When a Mo substitutional on Al (MoAl) in sapphire (Al2O3) (charge 0, spin 3/2, about C3 symmetry, nucleus: Al with 6 O at 1.82 to 1.99 Å, 3.27 Å from the atom with the most spin, mean of 3 alike) is calculated with r2SCAN on HSE06 geometries (remark: the isotropic part lacks core polarization), the ²⁷Al Fermi contact coupling A_iso is 5.66 MHz and the axial part b of the aluminum-27 hyperfine interaction (A∥ = A_iso + 2b) is 0.67 MHz. When Mg on Al's site next to Ti on Al's site in wurtzite AlN (space group P63mc) (charge -1, spin 1/2, about Cs symmetry, nucleus: Al with 4 N at 1.85 to 1.90 Å, 3.18 Å from the atom with the most spin, mean of 2 alike) is calculated with DD-PBE0 on HSE06 geometries (remark: the isotropic part lacks core polarization), the ²⁷Al Fermi contact coupling A_iso is 11.6 MHz and the axial part b of the aluminum-27 hyperfine interaction (A∥ = A_iso + 2b) is 0.96 MHz.